We ran r2SCAN+rVV10 on isolated Co(ads) on biaxially strained Cu(100) (ε = −3%, compressive) and found that its nearest-neighbour distance to Cu at the saddle point for the most facile hop is 2.31 Å, its saddle-point height over the outermost atom of the clean surface, lowest-energy hopping path is 1.86 Å, its net atomic charge from Bader analysis at the saddle of the easiest hop is 0.17 e and its absolute Hirshfeld spin moment of the adatom at the saddle point of the easiest hop is 2.16 μB.